Computed values

| Compound | Space group | Functional | Remark | Energy of formation [eV/atom] |
|---|---|---|---|---|
| BaSrO2 | P4/mmm | r2SCAN | - | -2.8 |
| AgHg2InSe3S | Cm, no. 8 | MS0 | doubtful: it includes the strain energy of another functional's geometry | -0.3 |
| LiYRhP | F-43m, no. 216 | TM | - | -0.7 |
| Sc2In3N5 | Imm2 | PET-OMat-S (machine-learned potential) | - | -0.6 |
| AlSi2HS | P3m1, no. 156 | r2SCAN+rVV10 | - | -0.4 |
| Li3Nb2VCo3Al3 | Imm2, no. 44 | optPBE-vdW | - | -0.3 |
| TiAu4Zn3 | P4/mmm, no. 123 | r2SCAN | - | -0.3 |
| W2AlRh | Pmm2, no. 25 | r2SCAN | - | -0.1 |
| PtCu2Al | F-43m, no. 216 | vdW-DF3-opt1 | - | -0.4 |
| TaAu4 | C2/m | BEEF-vdW | - | 0.1 |
| LaPdAuZn | R3m, no. 160 | MS2 | doubtful: it includes the strain energy of another functional's geometry | -0.7 |
| Zr2Al | I4/mcm | r2SCAN+rVV10 | - | -0.4 |
| Cs2PdH6 | Fm-3m | MACE-MPA-0 (machine-learned potential) | - | -0.3 |
| InSbSSe2 | P3m1, no. 156 | RPA@r2SCAN | - | -0.5 |
| Pb4GeSe2Te3 | R3m | PBEsol | - | -0.4 |
| GaAlN2 | Pmm2, no. 25 | r2SCAN | - | -1.1 |